paratellurite (TeO₂), (101) facet; DFT (r2SCAN); adsorption energy of H2O on a metal or metalloid ion -0.73 eV; adsorption energy of NH3 on a metal or metalloid ion -0.76 eV; adsorption energy of H2O on a metal or metalloid ion less that of NH3 0.03 eV
sillimanite (Al₂SiO₅), (010) facet, on: cation; DFT (r2SCAN); adsorption energy of H2O on a metal or metalloid ion -1.04 eV; adsorption energy of NH3 on a metal or metalloid ion -1.37 eV; adsorption energy of H2O on a metal or metalloid ion less that of NH3 0.33 eV
(010)-oriented Rb₂MgWO₂(PO₄)₂ surface (space group P1, no. 1); DFT (r2SCAN) (remark: with the H2O split); adsorption energy of H2O on a metal or metalloid ion -2.08 eV; adsorption energy of H2O on a metal or metalloid ion less that of NH3 -0.42 eV
(11-2)-oriented MnVO₄ surface (space group C2/c, no. 15), on: cation; r2SCAN+U; adsorption energy of H2O on a metal or metalloid ion -0.79 eV; adsorption energy of NH3 on a metal or metalloid ion -1.03 eV; adsorption energy of H2O on a metal or metalloid ion less that of NH3 0.24 eV